When MoZn6 (space group Fm-3m) is calculated with DFT (r2SCAN), the ΔE_f is -0.04 eV/atom.
We ran r²SCAN+U on the (010) face of wolframite-type nickel molybdate (space group P2/c) and found that its ionization potential is 6.82 eV.
We ran DFT (r2SCAN) on TiNbIr2 (space group I4/mmm) and found that its cell volume per atom is 15.4 A^3/atom.
We ran DFT (r2SCAN) on Sc4SiS2 (space group Cmmm) and found that its bulk modulus B_0 is 77 GPa.
We ran DFT (r2SCAN) on CuIn2PS2 (space group I-4m2) and found that its calculated density is 4.73 g/cm3, its energy relative to competing phases is 16 meV atom⁻¹ and its atomization energy per atom is 3.53 eV/atom.
When lithium gadolinium molybdate (space group P2/c) is calculated with r²SCAN+U, the calculated density is 5.45 g/cm3 and the energy relative to competing phases is 17 meV atom⁻¹. When LiGdMo2O8 (scheelite, I41/a) is measured, the density is 5.25 g/cm³ (single crystal, X-ray).
When CuAlTeSe (space group I2_12_12_1) is calculated with r²SCAN+rVV10, the calculated density is 5.11 g/cm3, the energy relative to competing phases is 26 meV atom⁻¹ and the atomization energy per atom is 3.80 eV/atom.
We ran DFT (r2SCAN) on TbWB4 (space group Pbam) (remark: 4f moments left out) and found that its magnetization M is 0.00 Bohr magnetons per atom.
We ran DFT (r2SCAN) on LuRuGe (space group Pnma) and found that its magnetization M is 0.00 Bohr magnetons per atom.
When Ti3VO8 (space group C222) is calculated with r²SCAN+U (remark: the magnetic order is undecided), the largest local moment is 0.78 μ_B, the magnetization is 0.08 T and the lowest energy among non-FM spin configurations, referenced to FM is 0.0 meV per magnetic atom.
When the (21-30) face of BiInO2 (space group P6_3/mmc) is calculated with r²SCAN+rVV10, the E_surf is 1.02 J m⁻².
When orthorhombic YFeO3 (space group Pnma) is calculated with hybrid DFT (HSE06), the mean altermagnetic spin-splitting energy calculated with the HSE06 hybrid functional is 0.0196 eV.
When SrLaMnSbO6 (space group Pc) is calculated with hybrid DFT (HSE06), the largest local moment is 4.23 μ_B, the magnetization is 0.00 T and the lowest energy among non-FM spin configurations, referenced to FM is -11 meV per magnetic atom.
We ran r²SCAN+rVV10 on the (331) surface of AlN (space group F-43m) (remark: may be polar) and found that its E_surf is 3.50 J m⁻².
When Ta2Fe3Ga (space group P6_3/mmc) is calculated with DFT (r2SCAN), the ΔE_f is -0.21 eV/atom.
We ran PBEsol+DMFT at 600 K with a fixed double counting, paramagnetic on Ti5Sn (space group P2_1/m) (double counting: fixed, bands: pbesol, kelvin: 600) and found that its DMFT gap in the paramagnetic phase is 0.0 eV, its mass renormalisation factor within DMFT is 1.27, its γ per formula unit (DMFT) is 17.2 mJ/(mol K²), its maximum persistent local magnetic moment along one axis in the paramagnetic state (DMFT) is 0.26 μ_B and its largest single-axis instantaneous local moment from dynamical mean-field theory is 1.71 μ_B.